First-principles data

1. Cd1 Fe1 O2 (space group Pmmm): LDA+U D(E) averaged from about 0.4 eV below to about 0.4 eV above EF 0.054 states/eV per atom, highest spin moment of any atom 3.598 μ_B